First-principles data

Ni2Ga2Al (P-3m1, trigonal) / LDA / density of states within about 0.2 eV of the Fermi energy 0.263 states/eV per atom
Au, ε_[001] = +1.5%, uniaxial / r²SCAN+SOC / density of states within about 0.2 eV of the Fermi energy 0.281 states/eV per atom / mean carrier speed at the Fermi energy 13.57 10⁵ m/s / Drude plasma energy ħω_p averaged over directions 8.912 eV / ħω_p,ab 8.912 eV / Drude plasma frequency for light polarized along c 8.912 eV / direction-averaged ρλ 8.489 10⁻¹⁶ Ω m² [experimental value: unstrained Au (Fm-3m): plasma energy 9 eV (approximate, Drude plasma energy), plasma energy 8.6 eV (Drude fit to optical data), plasma energy 9.03 eV]
W3Te (Pm-3n, cubic), same cell size and shape as Nb3Te / LDA / density of states within about 0.2 eV of the Fermi energy 0.680 states/eV per atom
RhNiP (F-43m), on the lattice of CuNiP / OFR2 / density of states within about 0.2 eV of the Fermi energy 0.506 states/eV per atom / mean carrier speed at the Fermi energy 4.581 10⁵ m/s / maximum site-projected spin moment 0.000 Bohr magnetons
BaMgAg (P-6m2, hexagonal) / HSE / density of states within about 0.2 eV of the Fermi energy 0.592 states/eV per atom / mean carrier speed at the Fermi energy 5.893 10⁵ m/s
MgBeSbH (P3m1, trigonal) / LDA / density of states within about 0.2 eV of the Fermi energy 0.136 states/eV per atom
TiMnTe4 (P-3m1), at 2 GPa / MS-B86bl / density of states within about 0.2 eV of the Fermi energy 0.525 states/eV per atom / spin polarisation of the electronic states near the Fermi level 33.31 % / maximum site-projected spin moment 3.283 Bohr magnetons
ZrTiMn4 (F-43m, cubic) / WC / density of states within about 0.2 eV of the Fermi energy 1.165 states/eV per atom / spin polarisation of the electronic states near the Fermi level 25.98 % / maximum site-projected spin moment 0.615 Bohr magnetons
AlVPd2 (P4/mmm, tetragonal) / HSE / density of states within about 0.2 eV of the Fermi energy 0.565 states/eV per atom / mean carrier speed at the Fermi energy 4.357 10⁵ m/s
HfAu4 (I4/m, tetragonal), ε_[001] = +0.5%, uniaxial / LDA (VWN) / density of states within about 0.2 eV of the Fermi energy 0.283 states/eV per atom
Ti4MoIr3 (I4/mmm, tetragonal) / LAK / density of states within about 0.2 eV of the Fermi energy 0.491 states/eV per atom
MgTaNi2 (P4/mmm, tetragonal) / r²SCAN / density of states within about 0.2 eV of the Fermi energy 0.492 states/eV per atom / mean carrier speed at the Fermi energy 4.399 10⁵ m/s / Drude plasma energy ħω_p averaged over directions 4.552 eV / ħω_p,ab 4.709 eV / Drude plasma frequency for light polarized along c 4.221 eV / direction-averaged ρλ 12.45 10⁻¹⁶ Ω m²
Hf5C2Ge2Sn (R3m, rhombohedral) / r²SCAN / density of states within about 0.2 eV of the Fermi energy 0.443 states/eV per atom
Ga2B2NAs3 (Cm, monoclinic) / r²SCAN / density of states within about 0.2 eV of the Fermi energy 0.079 states/eV per atom
PbSi3 (P-4m2, tetragonal), same cell size and shape as SnSi3 / SCAN / density of states within about 0.2 eV of the Fermi energy 0.040 states/eV per atom
Zr3AlC (Pm-3m, cubic) / MS2 / density of states within about 0.2 eV of the Fermi energy 0.439 states/eV per atom
HfZr2TiN4 (Cmmm) / r²SCAN / density of states within about 0.2 eV of the Fermi energy 0.386 states/eV per atom
HfZr2NbN4 (Pmmm) / GGA-PBEsol / density of states within about 0.2 eV of the Fermi energy 0.324 states/eV per atom / arithmetic mean of the Voigt and Reuss shear moduli 166.3 GPa / modulus of elasticity (Hill average) 417.6 GPa / Poisson's ratio (Hill) 0.256 / longitudinal wave velocity of the polycrystalline aggregate 7.378 km/s / transverse sound velocity vt of the polycrystalline aggregate 4.227 km/s
Ta5Ru (C2/m), +1.5% uniaxial strain along [010] / r²SCAN / density of states within about 0.2 eV of the Fermi energy 0.650 states/eV per atom / E_strained − E_unstrained 2.474 meV per atom / uniaxial normal stress (compression negative) 3.183 GPa
Ti3Ge (Cmcm, orthorhombic) / AM05 / density of states within about 0.2 eV of the Fermi energy 0.925 states/eV per atom
Zn2SnPbSb4 (I-4, tetragonal) / LDA / density of states within about 0.2 eV of the Fermi energy 0.077 states/eV per atom
PdNiAgSn (I-4m2, tetragonal) / mBEEF / density of states within about 0.2 eV of the Fermi energy 0.458 states/eV per atom / mean carrier speed at the Fermi energy 7.800 10⁵ m/s
Cd2La2Sb2N (I4/mmm, tetragonal) / r²SCAN / density of states within about 0.2 eV of the Fermi energy 0.363 states/eV per atom
Ni2Cu2Al (I4/mmm, tetragonal), (001) plane strained biaxially by +2% / GGA-PBEsol / density of states within about 0.2 eV of the Fermi energy 0.484 states/eV per atom / E_strained − E_unstrained 2.590 meV per atom / mean in-plane normal stress in the tension-positive convention 1.700 GPa
CuZn2Ga (Pmm2, orthorhombic) / HSE12s / density of states within about 0.2 eV of the Fermi energy 0.202 states/eV per atom / mean carrier speed at the Fermi energy 11.31 10⁵ m/s
YAu4In (Cmmm, orthorhombic) / SOGGA11 / density of states within about 0.2 eV of the Fermi energy 0.357 states/eV per atom
PtCu2 (P-62m) / r²SCAN / density of states within about 0.2 eV of the Fermi energy 0.395 states/eV per atom
InBi (P4/nmm, tetragonal), +2.4% equibiaxial strain in (001), other strain components zero / WC (remark: doubtful) / density of states within about 0.2 eV of the Fermi energy 0.319 states/eV per atom
fluorite-type CoSi2, ε_[111] = -1%, uniaxial / r²SCAN / density of states within about 0.2 eV of the Fermi energy 0.322 states/eV per atom / mean carrier speed at the Fermi energy 7.853 10⁵ m/s / Drude plasma energy ħω_p averaged over directions 6.549 eV / ħω_p,ab 6.527 eV / Drude plasma frequency for light polarized along c 6.593 eV / direction-averaged ρλ 9.376 10⁻¹⁶ Ω m² [experimental value: unstrained CoSi2 (Fm-3m): plasma energy 5.8 eV (optical)]
Al2BiSbTe4 (P2/m, monoclinic), same cell size and shape as Al2BiAsTe4 / BEEF-vdW / density of states within about 0.2 eV of the Fermi energy 0.408 states/eV per atom
Ta5Pt (C2/m, monoclinic), (100) plane strained biaxially by +0.75% / N12 / density of states within about 0.2 eV of the Fermi energy 0.681 states/eV per atom / E_strained − E_unstrained 1.729 meV per atom / mean in-plane normal stress in the tension-positive convention 2.310 GPa
D019 WIr3 / r²SCAN+SOC / density of states within about 0.2 eV of the Fermi energy 0.519 states/eV per atom